First-principles data

formula & symmetry & system & method & result \\
\hline
wurtzite-stannite MnCu₂SiSe₄ & - & bismuth-for-silicon substitution, 1 in 4 & HISS & calculated widest gap near the Fermi level 1.291 eV; calculated gap between filled and empty levels 0.668 eV; net spin moment of the cell 19 μB; largest spin moment on one atom 4.553 μB \\
BaCaZnP2 & Cmc21 & (100) surface, 4.2 Å film & DFT-HSE06 & calculated smallest direct gap 1.533 eV \\
CdMgRb₂F₆ & P4/mmm, #123 & neutral rubidium vacancy, 40-atom cell, from the pure elements & DFT-PBEsol & formation energy 6.10 eV \\
Ni₂B & I4/mcm, #140 & indium-for-boron substitution, 1 in 8 & SevenNet-l3i5 (machine-learned potential) & substitution energy 3.38 eV \\
infinite-layer CuCaO₂ & - & - & r2SCAN+SOC & density of states within about 0.4 eV of the Fermi level 0.172 states/eV per atom \\
NiPtRu₂ & R3m, #160 & (112̄0) surface plane, 4.0 Å film & DFT-r2SCAN & mean distance to the nearest neighbour 2.475 Å; distance between the film's outermost nuclei 2.691 Å; shortest distance between two atoms 2.308 Å \\
Nb3Ir4Zn & P4/mmm & - & DFT-HSE06 & calculated band gap 0.00 eV \\
WCr₃Ta₄N₄ & I4mm, #107 & - & MACE-MPA-0 (machine-learned potential) & formation energy -0.78 eV/atom \\
MoTaV₂S₈ & P6̄m2, #187 & antimony-for-sulfur substitution (site 4 of 4), 1 in 24 & rVV10 & lattice constant a 3.236 Å; lattice constant c 24.75 Å; mean distance from the doped site to its 3 nearest neighbours 3.081 Å; change in volume per atom 0.204 % \\
TiGa2 & - & (001) film, about 12 Å thick, with Al for the outermost Ga & DFT-HSE06 & density of states within about 0.2 eV of the Fermi level 0.291 states/eV per atom \\
Fe2MnGeN & I4/mcm & - & SevenNet-0 (machine-learned potential) & formation energy -0.22 eV/atom \\
Rb2K2CdP2 & R-3m & (11-20) surface, 14.5 Å film & DFT-PBEsol & calculated band gap 0.47 eV \\